Calculated properties

* cuprite (Cu2O), Pb_{Cu} center: r2SCAN (remark: this charge state isn't settled) nearest-neighbour Pb–O distance, charge state 0 2.40 angstrom, Pb dopant offset from the lattice site at q = 0 0.02 angstrom